Calculations on orthorhombic SnSe (Pnma, orthorhombic) with HSE06+D3 yield a calculated energy band gap of 0.81 eV. Experimentally, it has a band gap of 0.9 eV (orthorhombic).